DFT results

cubic RuCu3Al8 (Pm-3m, No. 221), Fe_Al, 1 in 32; PBEsol; substitutional energy: 1.53 eV
tetragonal LaPd4Sn6 (I-42m, No. 121); r2SCAN+D3(BJ); density of states within about 0.4 eV of the Fermi energy: 0.468 states/eV per atom
trigonal Ge3Si2C (P3m1, No. 156); BEEF-vdW; computed band gap: 0.00 eV
(010)-oriented orthorhombic TaIr2 surface (Cmmm, No. 65), 6.0 Å film; SCAN+rVV10 (remark: doubtful: it includes the strain energy of another functional's geometry); γ_surf: 3.74 J/m²